| Crystal | System | Functional | Remark | net QTAIM charge on the adsorbate [e] | Work function shift upon adsorption [eV] | Harmonic ν_max of the adsorbate [cm^-1] |
|---|---|---|---|---|---|---|
| CH3CHOH adsorbed on (111)-oriented iridium after prior adsorption of 1.9 C₅H₅ groups per nm² | A = 1.61 nm² | rev-vdW-DF2 | the layer has a lower arrangement that the search missed | -0.13 | -0.10 | 3379 |